Simulation summary

W₃GeSi₅ (Fmm2, no. 42), neutral V_{W} center (next to 1 Ge and 9 Si), 27-atom cell by PW91 => N(E) within ~0.4 eV of EF 0.174 states/eV per atom